Formula, Space group, Case, Functional, Result
cubic Cu4 Rh1 Ti1, #216, "neutral Rh vacancy (V(Rh)), calculated in a cell of 24 atoms", DFT (LDA), density of states within about 0.4 eV of the Fermi level 0.618 states/eV per atom
tetragonal Ir4 Mo5 Rh1, #123, "(110) surface plane, 5.8 Å thin film", DFT (r2SCAN), surface energy 3.36 J/m²
chalcopyrite AgAlSe2, #122, "substitutional Rh on the Al site (Rh(Al)), 1 out of 8", r2SCAN+D3(BJ)-ATM, net spin moment of the cell 2 μB; largest spin moment on one atom 1.169 μB
rhombohedral Ag2 Br6 Ge1 Sn1, #146, "neutral Ge vacancy (V(Ge)), 40 atoms per supercell, pure elements as reference", DFT-PBEsol, formation energy 1.35 eV
Fe6GaGe, Fm-3m, -, DFT-PBEsol, energy of mixing from Fe3Ge and Fe3Ga in the Pm-3m structure -6.928 meV/atom; Poisson's ratio (Hill average) 0.321; longitudinal speed of sound in a polycrystal 6.141 km/s; transverse speed of sound in a polycrystal 3.152 km/s; elastic Debye temperature 462.3 K
trigonal Al3 Cu1 Y2, #156, "(11-20) surface plane, 6.6 Å thin film", DFT (r2SCAN), work function 3.91 eV
La3GeN, P4/mbm, "(100) surface, 3.5 Å film", r2SCAN+rVV10+SOC, surface energy 1.02 J/m²
tetragonal Hf5 N4, #87, "(100) surface plane, 3.5 Å thin film", r2SCAN+D3(BJ), density of states within about 0.2 eV of the Fermi level 0.590 states/eV per atom
tetragonal Ge3 Ta4 V1, #140, -, DFT-PBEsol, bulk modulus 211 GPa
orthorhombic Cu1 Hg1 I1 S1, #33, -, hybrid DFT (HSE06), formation energy -0.39 eV per atom
trigonal I1 La1 Tl1, #164, "2D form, 1-layer-thick film", r2SCAN+rVV10+SOC, ionization energy 4.00 eV
monoclinic Fe1 N2 Sr1, #14, "(010) surface plane, 15.3 Å thin film", hybrid DFT (HSE06), calculated band gap 0.00 eV
orthorhombic Ga1 Pt2 Sc2, #71, -, DFT-PBEsol, bulk modulus 141 GPa
tetragonal Bi2 Cl1 Eu1 O4, #123, "substitutional Br on the Cl site (Br(Cl)), 1 out of 4", DFT-PBEsol, lattice constant a 3.877 Å; lattice constant c 8.967 Å; mean distance from the doped site to its 20 nearest neighbours 3.575 Å; change in volume per atom 1.013 %
cubic Bi1 In1 Rh1, #216, "(110) surface plane, 6.8 Å thin film", DFT (r2SCAN), density of states within about 0.2 eV of the Fermi level 0.640 states/eV per atom
trigonal C2 Hf5 Ta1, #156, -, r2SCAN+SOC, density of states within about 0.4 eV of the Fermi level 0.705 states/eV per atom